4H-SiC (P6<sub>3</sub>mc, No. 186), carbon–scandium complex (C<sub>i</sub>–Sc<sub>Si</sub>), at a cubic (k) Si lattice site, total spin moment 0 μB in the -1 charge state and 1 μB in the -2 charge state by HISS + one-dimensional multiphonon theory with HSE06 coupling (remark: such values missed their lab check badly, and real capture can be far faster) => direct multiphonon capture cross-section at 300 K (electron capture at charge -1) 2.7e-16 cm²
GaN (gallium nitride), vacancy–cadmium complex (VGa–CdGa), total magnetization (μB): 3 for q = -1, 2 for q = -2 by DD-r2SCAN + one-dimensional multiphonon theory with HSE06 coupling (remark: the spin is unsure; the pair isn't bound at some charges; from an extrapolated curve; other routes probably dominate; such values missed their lab check badly, and real capture can be far faster) => direct multiphonon capture cross-section at 300 K (hole capture at charge -2) 4.3e-22 cm²
HfSiO4 (I41/amd), Co on Hf's site, net spin 6 μB at charge +1 and 5 μB at charge 0 by HSE06 + one-dimensional multiphonon theory (remark: the same atoms are lower as another defect; the spin is unsure; the carrier changes its orbital on the way; a real capture probably passes through an excited state; from an extrapolated curve; such values missed their lab check badly, and real capture can be far faster) => direct multiphonon capture cross-section at 300 K (hole capture at charge 0) 6.4e-16 cm², direct multiphonon capture cross-section at 150 K (hole capture at charge 0) 1.2e-16 cm², direct multiphonon capture cross-section at 450 K (hole capture at charge 0) 1.5e-15 cm², direct multiphonon capture coefficient at 300 K (hole capture at charge 0) 3.9e-09 cm³/s, activation energy of the capture cross-section near 300 K (hole capture at charge 0) 0.06 eV
AlN (aluminum nitride), technetium on the aluminum site (TcAl), total magnetization (μB): 2 for q = +2, 1 for q = +1 by r2SCAN + one-dimensional multiphonon theory with HSE06 coupling (remark: such values missed their lab check badly, and real capture can be far faster) => direct multiphonon capture cross-section at 300 K (hole capture at charge +1) 6.2e-23 cm²